Computed values

crystal, case, method, remark, result
gaseous GaS, name: gallium monosulfide, ωB97M-V//ωB97X-D3(BJ), -, adiabatic electron affinity 2.73 eV
gaseous VO2, name: vanadium dioxide, CCSD(T)//ωB97X-D3(BJ), not checked against measurements, adiabatic electron affinity 1.92 eV
gaseous SeOF3, name: trifluorooxoselenium, PBE0-D3(BJ)//ωB97X-D3(BJ), this method's mean absolute error is over its lab check's limit, adiabatic electron affinity 4.95 eV
gaseous Ge(CH2SiMe3)Cl2, name: dichloro(trimethylsilylmethyl)germanium, ωB97M-V//ωB97X-D3(BJ), not checked against measurements, adiabatic electron affinity 2.95 eV
gaseous TaMe2, name: dimethyltantalum, CCSD(T)//ωB97X-D3(BJ), not checked against measurements; spin-contaminated; a ground state's spin is unsure, adiabatic electron affinity 0.63 eV
gaseous SiMe3, name: trimethylsilyl radical, ωB97M-V//ωB97X-D3(BJ), -, adiabatic electron affinity 0.92 eV
gaseous CHF2CFOCH2CF3, -, ωB97M-V//ωB97X-D3(BJ), not checked against measurements, adiabatic electron affinity (the anion is in loosely held pieces) 3.31 eV
gaseous BF2Br, name: bromodifluoroborane, B2GP-PLYP-D3(BJ)//ωB97X-D3(BJ), not checked against measurements; the ion is at best metastable, adiabatic electron affinity 0.02 eV; anion vertical detachment energy 1.77 eV
gaseous TeOF3, name: trifluorooxotellurium, CCSD(T)//ωB97X-D3(BJ), -, adiabatic electron affinity 4.78 eV
gaseous MoOCl, name: chlorooxomolybdenum, ωB97M-V//ωB97X-D3(BJ), not checked against measurements; a ground state's spin is unsure, adiabatic electron affinity 1.53 eV; anion vertical detachment energy 1.56 eV
gaseous Si(NHMe), name: (methylamido)silicon, CCSD(T)//ωB97X-D3(BJ), not checked against measurements; a ground state's spin is unsure; the ion is at best metastable, adiabatic electron affinity 0.05 eV; anion vertical detachment energy 0.29 eV
gaseous CH2ClCHCl, -, ωB97M-V//ωB97X-D3(BJ), not checked against measurements, adiabatic electron affinity (the anion is in loosely held pieces) 3.11 eV
gaseous FeCl2(CO)4, name: tetracarbonyldichloroiron, ωB97M-V//ωB97X-D3(BJ), not checked against measurements; far from the other functionals, adiabatic electron affinity 2.04 eV
gaseous SiEt3, name: triethylsilicon, B2GP-PLYP-D3(BJ)//ωB97X-D3(BJ), -, adiabatic electron affinity 0.91 eV
gaseous Si(CF3)F2, name: difluoro(trifluoromethyl)silicon, ωB97M-V//ωB97X-D3(BJ), -, adiabatic electron affinity 2.82 eV
gaseous HfCpCl2, name: dichloro(cyclopentadienyl)hafnium, PBE0-D3(BJ)//ωB97X-D3(BJ), not checked against measurements; a ground state's spin is unsure, adiabatic electron affinity 0.68 eV; anion vertical detachment energy 0.81 eV
gaseous CH3OCF2CFCF3, -, ωB97M-V//ωB97X-D3(BJ), not checked against measurements, adiabatic electron affinity 2.28 eV
gaseous MgHEt, name: ethylhydridomagnesium, ωB97M-V//ωB97X-D3(BJ), not checked against measurements; the ion is at best metastable, adiabatic electron affinity 0.00 eV; anion vertical detachment energy 0.42 eV
gaseous BH(NH2), name: amidohydridoboron, r²SCAN-D4//ωB97X-D3(BJ), not checked against measurements; more diffuse functions might bind the anion more; the ion is at best metastable, adiabatic electron affinity -0.32 eV; anion vertical detachment energy -0.10 eV
gaseous SnH(NH2)3, name: triamidohydridotin, B2GP-PLYP-D3(BJ)//ωB97X-D3(BJ), not checked against measurements; the ion is at best metastable, adiabatic electron affinity -0.13 eV; anion vertical detachment energy 1.32 eV
gaseous Zr(OMe)4(OH2), name: aquatetramethoxozirconium, r²SCAN-D4//ωB97X-D3(BJ), not checked against measurements; the ion is at best metastable, adiabatic electron affinity (the anion is in loosely held pieces) -0.22 eV; anion vertical detachment energy (the anion is in loosely held pieces) 1.46 eV
gaseous Ni(O2CH), name: (formato)nickel, ωB97M-V//ωB97X-D3(BJ), not checked against measurements; a ground state's spin is unsure, adiabatic electron affinity 0.80 eV; anion vertical detachment energy 1.24 eV
gaseous CH2CH2SH, -, ωB97M-V//ωB97X-D3(BJ), not checked against measurements, adiabatic electron affinity (the anion is in loosely held pieces) 2.05 eV
gaseous GeCl2(SMe), name: dichloro(methanethiolato)germanium, ωB97M-V//ωB97X-D3(BJ), not checked against measurements, adiabatic electron affinity 3.40 eV